{"compound": "cubic V6InGa", "space_group": "Pm-3, cubic", "method": "r²SCAN", "optical dielectric constant (real part, 633 nm)": 8.5, "imaginary part of the relative permittivity at 633 nm": 25}
{"compound": "rhombohedral Mg2Pd4AuBi", "space_group": "R-3m, rhombohedral", "method": "r²SCAN", "optical dielectric constant (real part, 633 nm)": -5.2, "imaginary part of the relative permittivity at 633 nm": 13}
{"compound": "tetragonal La2Ir4SnAs3", "space_group": "P-4m2, tetragonal", "method": "r²SCAN", "optical dielectric constant (real part, 633 nm)": 2.2, "imaginary part of the relative permittivity at 633 nm": 17}
{"compound": "Sr2CuZn5", "space_group": "Cmcm", "method": "r²SCAN", "optical dielectric constant (real part, 633 nm)": -13, "imaginary part of the relative permittivity at 633 nm": 14}
{"compound": "orthorhombic MgAg5Au6", "space_group": "Cmmm, orthorhombic", "method": "r²SCAN", "optical dielectric constant (real part, 633 nm)": -15, "imaginary part of the relative permittivity at 633 nm": 4.0}
{"compound": "orthorhombic Ba2Mg3Zn6", "space_group": "Cmmm, orthorhombic", "method": "r²SCAN", "optical dielectric constant (real part, 633 nm)": -11, "imaginary part of the relative permittivity at 633 nm": 12}
{"compound": "CuAgAu2", "space_group": "I4/mmm", "method": "r²SCAN", "optical dielectric constant (real part, 633 nm)": -11, "imaginary part of the relative permittivity at 633 nm": 4.1}
{"compound": "Nb4ZnSnC2", "space_group": "P-6m2", "method": "r²SCAN", "optical dielectric constant (real part, 633 nm)": 1.6, "imaginary part of the relative permittivity at 633 nm": 17}
{"compound": "monoclinic Ba3Ag2Bi4", "space_group": "C2/m, monoclinic", "method": "r2SCAN+rVV10", "optical dielectric constant (real part, 633 nm)": 8.8, "imaginary part of the relative permittivity at 633 nm": 13}
{"compound": "ScMg2Au8", "space_group": "C2/m", "method": "r²SCAN", "optical dielectric constant (real part, 633 nm)": -13, "imaginary part of the relative permittivity at 633 nm": 20}
{"compound": "orthorhombic CaCuSn2", "space_group": "Cmcm, orthorhombic", "method": "r²SCAN", "optical dielectric constant (real part, 633 nm)": 2.8, "imaginary part of the relative permittivity at 633 nm": 18}
{"compound": "orthorhombic Sr2Pt8P", "space_group": "Amm2, orthorhombic", "method": "r²SCAN", "optical dielectric constant (real part, 633 nm)": -6.1, "imaginary part of the relative permittivity at 633 nm": 24}
{"compound": "tetragonal Sr2Cu4GaGe3", "space_group": "P-4m2, tetragonal", "method": "r²SCAN", "optical dielectric constant (real part, 633 nm)": -9.6, "imaginary part of the relative permittivity at 633 nm": 12}
{"compound": "cubic Cu3Sn4O12", "space_group": "Im-3, cubic", "method": "r²SCAN", "optical dielectric constant (real part, 633 nm)": 7.5, "imaginary part of the relative permittivity at 633 nm": 4.9}
{"compound": "tetragonal ScCu8", "space_group": "I4/mmm, tetragonal", "method": "r²SCAN", "optical dielectric constant (real part, 633 nm)": -9.3, "imaginary part of the relative permittivity at 633 nm": 10}
{"compound": "hexagonal Zr4Ti3", "space_group": "P63/m, hexagonal", "method": "r²SCAN", "optical dielectric constant (real part, 633 nm)": -2.0, "imaginary part of the relative permittivity at 633 nm": 28}
{"compound": "tetragonal BaY2Zn3", "space_group": "P4/mmm, tetragonal", "method": "r²SCAN", "optical dielectric constant (real part, 633 nm)": -1.4, "imaginary part of the relative permittivity at 633 nm": 17}
{"compound": "Ca2Ru2SnSi", "space_group": "P4mm", "method": "r²SCAN", "optical dielectric constant (real part, 633 nm)": 5.0, "imaginary part of the relative permittivity at 633 nm": 15}
{"compound": "La4RuZn2", "space_group": "C2/m", "method": "r²SCAN", "optical dielectric constant (real part, 633 nm)": -5.7, "imaginary part of the relative permittivity at 633 nm": 19}
{"compound": "tetragonal NbRuRhSn", "space_group": "I-4m2, tetragonal", "method": "r²SCAN", "optical dielectric constant (real part, 633 nm)": 17, "imaginary part of the relative permittivity at 633 nm": 28}
{"compound": "BaPt2Au4", "space_group": "I4/mmm", "method": "r²SCAN", "optical dielectric constant (real part, 633 nm)": 0.51, "imaginary part of the relative permittivity at 633 nm": 17}
{"compound": "AlB2-type ScB2", "space_group": "P6/mmm", "method": "r²SCAN", "optical dielectric constant (real part, 633 nm)": 8.5, "imaginary part of the relative permittivity at 633 nm": 7.4}
{"compound": "tetragonal La4Al", "space_group": "I4/m, tetragonal", "method": "r²SCAN", "optical dielectric constant (real part, 633 nm)": -14, "imaginary part of the relative permittivity at 633 nm": 26}
{"compound": "orthorhombic Ti2Ru3Ge", "space_group": "Cmmm, orthorhombic", "method": "r²SCAN", "optical dielectric constant (real part, 633 nm)": 22, "imaginary part of the relative permittivity at 633 nm": 29}
{"compound": "monoclinic HfAgZn11", "space_group": "C2/m, monoclinic", "method": "r²SCAN", "optical dielectric constant (real part, 633 nm)": 0.69, "imaginary part of the relative permittivity at 633 nm": 27}
{"compound": "tetragonal TaNi9Ga2", "space_group": "P4/mmm, tetragonal", "method": "r²SCAN", "optical dielectric constant (real part, 633 nm)": -11, "imaginary part of the relative permittivity at 633 nm": 26}
{"compound": "tetragonal Sc3Au2Al", "space_group": "P4/mmm, tetragonal", "method": "r²SCAN", "optical dielectric constant (real part, 633 nm)": -3.5, "imaginary part of the relative permittivity at 633 nm": 16}
{"compound": "orthorhombic SrLa3Mg4", "space_group": "Pmmm, orthorhombic", "method": "r²SCAN", "optical dielectric constant (real part, 633 nm)": -6.1, "imaginary part of the relative permittivity at 633 nm": 16}
{"compound": "cubic ScPdAuIn", "space_group": "F-43m, cubic", "method": "r²SCAN", "optical dielectric constant (real part, 633 nm)": -6.5, "imaginary part of the relative permittivity at 633 nm": 6.8}
{"compound": "rhombohedral BaPdAu2", "space_group": "R-3m, rhombohedral", "method": "r²SCAN", "optical dielectric constant (real part, 633 nm)": -1.6, "imaginary part of the relative permittivity at 633 nm": 11}
{"compound": "tetragonal Ba2Pd4AgGa3", "space_group": "P-4m2, tetragonal", "method": "r²SCAN", "optical dielectric constant (real part, 633 nm)": -5.4, "imaginary part of the relative permittivity at 633 nm": 13}
{"compound": "monoclinic Sc2V2C3", "space_group": "C2/m, monoclinic", "method": "r²SCAN", "optical dielectric constant (real part, 633 nm)": 1.8, "imaginary part of the relative permittivity at 633 nm": 16}